Compound; Symmetry; Case; Functional; Remark; Result
ScSeS; P-1; -; HSE; -; "BTE-calculated a-axis lattice thermal conductivity κL at T = 300 K at the HSE06 level 2.95 W/mK; lattice thermal conductivity κb at 300 K from HSE06 BTE calculations 2.98 W/mK; component of the lattice thermal conductivity tensor along c at 300 K (DFT-HSE06, BTE) 2.44 W/mK; Λ50 at 300 K (phonon BTE, HSE06) 12.0 nm; average lattice thermal conductivity without isotope scattering at 300 K from the Boltzmann transport equation using HSE06 2.72 W/mK; fraction of the scattering of heat-carrying phonons arising from four-phonon (4ph) processes in an HSE06 Boltzmann transport calculation at 300 K 7.8 %"
NaMg₆InO₈; Fm3̄m, #225; -; r2SCANh; -; net spin moment 0.00 μB per atom
CuBe₄O₄F; P3m1, #156; -; Boltzmann equation in r2SCAN+U; -; "wave-like tunneling fraction of the lattice thermal conductivity at 300 K from the Boltzmann transport equation with r2SCAN+U 0.32 %; lattice thermal conductivity anisotropy κ_max/κ_min at 300 K (r2SCAN+U, BTE) 4.87; lattice thermal conductivity along the least conductive direction at 300 K (BTE, r2SCAN+U) 17.07 W/mK; r2SCAN+U BTE mode-averaged phonon linewidth normalized by frequency at 300 K 0.92 %; average lattice thermal conductivity at 300 K from the Boltzmann transport equation with r2SCAN+U 61.16 W/mK; r2SCAN+U direction-averaged lattice thermal conductivity κL for 20 nm grains at 300 K 21.9 W/mK"
Zr₂CN; P6₃/mmc, #194; -; r²SCAN; -; average volume per atom 12.8 Å³/atom
Ag₂PtO₃(130) slab; Cm, #8; -; r²SCAN; may be polar; surface energy per unit area 0.93 J m⁻²
Cr₃Ni₂N; P4₁32, #213; -; r²SCAN; -; net spin moment 0.00 μB per atom
Mg2In3AlO8; C2/m; -; r²SCAN; -; "volumetric mass density 5.57 g/cc; E_compound − E_competing phases 55 meV/atom; E_coh 5.03 eV/atom"
NaCdSb; Pbca, #61; start: HSE06; G0W0@HSE06 with spin-orbit coupling; -; theoretical energy band gap 0.28 eV
SrZrTeO6; P312; (2-1-12) surface; r²SCAN; -; surface energy per unit area 0.98 J m⁻²
RbIr₂B₂; I4/mmm, #139; -; r²SCAN; -; formation energy per atom -0.32 eV/atom
NaCl-type SnAs(111) slab; -; -; r²SCAN; -; surface energy per unit area 0.30 J m⁻²
LaAuIn₄; Cmcm, #63; -; r²SCAN; -; average volume per atom 25.1 Å³/atom